Calculated properties

At the r²SCAN level, rhombohedral Co4MnTe6 (space group R-3, No. 148) (biaxially strained by -2% in the (0001) plane) (remark: not the ground state) shows a total magnetic moment per atom of 0.66 μB/atom.

According to r²SCAN, PtPd3Ni4 (space group I4/mmm) (+3% biaxial strain in the (001) plane) has a total magnetic moment per atom of 0.60 μB/atom.

At the PBEsol level, tetragonal Mg3Mn2Ni (space group P4/mmm, No. 123) (at the lattice parameters of Mn2NiAl3) shows a total magnetic moment per atom of 0.89 μB/atom.

At the PBEsol level, rhombohedral F6MnNi (space group R-3, No. 148) shows a total magnetic moment per atom of 0.62 μB/atom. When F6MnNi (R-3) is measured, the saturation moment per atom is 0.569 μB (LiSbF6 type, 4.2 K, magnetization vs 1/H).

At the SCAN level, Sc3CoPt2 (space group P4/mmm) (+0.75% biaxial strain in the (001) plane) (remark: doubtful) shows a total magnetic moment per atom of 0.15 μB/atom.

At the PBEsol level, tetragonal strontium ferromolybdate (space group P4/mmm, No. 123) (ordering with P4/mmm symmetry, 67% of pairs unlike) shows a total magnetic moment per atom of 0.33 μB/atom. Experiment gives Sr2FeMoO6 (I4/m) a saturation moment per atom of 0.3 μB (magnetization).

At the LDA level, rhombohedral BiFeIn2O6 (space group R3, No. 146) (remark: not the ground state) shows a total magnetic moment per atom of 0.50 μB/atom.

According to BEEF-vdW, tetragonal IrO10Si4 (space group P4/ncc, No. 130) has a total magnetic moment per atom of 0.20 μB/atom.

According to HSE06, monoclinic Cs2NiRhS4 (space group P2/c, No. 13) ([010] axis strained by -3%, remaining dimensions unchanged) has a total magnetic moment per atom of 0.12 μB/atom.

According to r²SCAN, tetragonal Au4CoRu4 (space group I4/mmm, No. 139) has a total magnetic moment per atom of 0.57 μB/atom.

According to HSE06, orthorhombic GeMnSc (space group Pnma, No. 62) (remark: not the ground state) has a total magnetic moment per atom of 1.31 μB/atom.

According to r²SCAN, tetragonal Fe2O10TiY4 (space group I4/mmm, No. 139) has a total magnetic moment per atom of 0.00 μB/atom.